Simulation summary

According to r2SCAN+rVV10, wurtzite Al₀.₇₅Sc₀.₂₅N with 4.17% In on the cation sublattice (zero stress, single Al₃₄Sc₁₂In₂N₄₈ SQS, homogeneous polarization switching via the nonpolar h-BN-like phase) has a mean travel of the anions relative to the cations of 1.118 Å and an effective charge of an anion over its travel of -2.99 e.
At the r2SCAN+rVV10 level, polar orthorhombic (Pca21) Hf₀.₅Zr₀.₅O₂ with Y on 6.25% of the cation sites and compensating vacancies on 1.56% of the O sites (uniform switching through the tetragonal structure, (111) film, ε_biax = -2%, one quasirandom Hf₁₅Zr₁₅Y₂O₆₃ cell) shows a mean travel of the anions relative to the cations of 0.554 Å and an effective charge of an anion over its travel of -1.97 e.
At the r2SCAN+rVV10 level, polar orthorhombic (Pca21) ZrO₂ with Ba on 3.12% of the cation sites and compensating vacancies on 1.56% of the O sites ((111)-oriented film at -3% epitaxial strain, biaxial, one Zr₃₁BaO₆₃ special quasirandom structure, uniform switching through the Pbcm phase, oxygen ions passing through the cation planes) shows a mean travel of the anions relative to the cations of 0.611 Å and an effective charge of an anion over its travel of -2.03 e.
At the r2SCAN+rVV10 level, Ge-doped wurtzite Al₀.₇₅Sc₀.₂₅N with Ge on 18.8% of cation sites and charge-compensating vacancies on 6.25% of cation sites (zero stress, single Al₂₄Sc₁₂Ge₉N₄₈ SQS, homogeneous polarization switching via the nonpolar h-BN-like phase) shows a mean travel of the anions relative to the cations of 1.021 Å and an effective charge of an anion over its travel of -3.05 e.